{"formula": "Y2Rh3Sn5", "sg": "Cmc21", "case": "r2SCAN structure, axes a < c < b", "xc": "r²SCAN with spin–orbit coupling + Boltzmann transport with a constant mean free path", "remark": "the same calculation in r2SCAN missed its lab check; so anisotropic that a polycrystal's value can lie far from the mean", "apparent carrier density from the size of the mean Hall coefficient at 295 K [×10²² cm⁻³]": 1.03, "Hall mobility at 295 K per nm of mean free path [cm²/(V s)]": 2.61}
{"formula": "L12 Ir3Hf", "case": "r2SCAN-relaxed structure", "xc": "HSE06 + Boltzmann transport with a constant mean free path", "remark": "the same calculation in r2SCAN missed its lab check", "apparent carrier density from the size of the mean Hall coefficient at 295 K [×10²² cm⁻³]": 2.71, "Hall mobility at 295 K per nm of mean free path [cm²/(V s)]": 2.40}